At the r2SCAN ΔSCF level, Ge_La–Hᵢ in hexagonal La₂O₃ (P3̄m1) (charge +2, atom: Ge with 4 O at 1.77 to 1.80 Å, part of the defect) (remark: such values missed their lab check) shows a core-level Ge 2p binding-energy shift (relative to Ge on La's site at charge +1) of 0.10 eV, an initial-state part of the Ge 2p shift (relative to Ge on La's site at charge +1) of 0.10 eV and a final-state (screening) part of the Ge 2p shift (relative to Ge on La's site at charge +1) of 0.00 eV.
According to HSE06 ΔSCF, a Ge atom (bonded to 2 Si at 2.36 to 2.38 Å and 2 Ge at 2.42 to 2.43 Å; 3.3 Å from the defect's centre; 7.6 Å into the Si0.5Ge0.5 from the other interface) at interstitial H (charge +1; 8.3 Å into the Si0.5Ge0.5 from the interface) in a stack of SiO2 on Si0.5Ge0.5(001) strained to Si (remark: atoms' shifts narrowly missed their lab check; one small model of the interface; the alloy is an ordered stand-in) has a core-level Ge 2p binding-energy shift (relative to the mean line inside the Si0.5Ge0.5 without the defect) of 0.42 eV.
At the r2SCAN ΔSCF level, Ge_Ga–Hᵢ in β-Ga₂O₃ (C2/m) (charge 0, on the Ga site with 4 O at 1.84 to 1.87 Å, atom: Ge with 1 H at 1.57 Å and 4 O at 1.82 to 1.87 Å, part of the defect) (remark: such values missed their lab check) shows a core-level Ge 2p binding-energy shift (relative to Ge on Ga's site at charge +1) of -1.22 eV, an initial-state part of the Ge 2p shift (relative to Ge on Ga's site at charge +1) of -1.04 eV and a final-state (screening) part of the Ge 2p shift (relative to Ge on Ga's site at charge +1) of -0.18 eV.
At the HSE06 ΔSCF on r2SCAN geometries level, Sb_Si–Fᵢ in zinc-blende SiGe (F4̄3m) (an ordered alloy, charge 0, atom: Ge with 3 Si at 2.39 to 2.41 Å, 1 Sb at 2.63 Å and 1 F at 3.06 Å, 2.6 Å from the defect) (remark: such values missed their lab check; one k-point can split like atoms by about 0.3 eV) shows a core-level Ge 2p binding-energy shift (relative to the perfect crystal) of 0.21 eV.